HSE06 run on La2YMoO6 [P1] (remark: not the ground state) finished: largest spin moment on one atom = 2.012 μB, energy of mixing from Y3MoO6 and La3MoO6 in the R-3 structure = 11.25 meV/atom